Within HSEsol, tetragonal CsAuBr3 perovskite [I4/mmm] is found to have a theoretical electronic band gap of 1.22 eV. As measured, it has an optical gap of 1.6 eV (distorted perovskite, optical reflectivity). ZnBa2Li2As4 [Ibam] was studied in r2SCAN+rVV10, where its theoretical electronic band gap equals 0.25 eV. IrBa2H5 [Cc] was studied in DD-r2SCANH with spin-orbit coupling, where its theoretical electronic band gap equals 1.26 eV. BeZnMg2Se4 [I-4] was studied in DD-r2SCANH with spin-orbit coupling, where its theoretical electronic band gap equals 4.12 eV. Os4W3B3 [P6_3mc] was studied in r²SCAN, where its theoretical electronic band gap equals 0.00 eV. CuHfSi [Pnma] was studied in PBE, where its theoretical electronic band gap equals 0.00 eV. Within r2SCAN0, Rb2KTlF6 [Fm-3m] is found to have a theoretical electronic band gap of 7.06 eV. PtGa2Br8 [C2/m] was studied in r2SCAN+rVV10, where its theoretical electronic band gap equals 2.17 eV.